Computed values

When Sc3AgZn3Si2 (P-62m) is calculated with PET-MAD-S 1.6 (machine-learned potential), the c44 is 77.29 GPa, the VRH Poisson's ratio is 0.244, the polycrystalline longitudinal sound velocity is 5.637 km/s, the transverse wave speed cT in a polycrystalline solid is 3.281 km/s and the θD from the mean sound velocity is 422.4 K.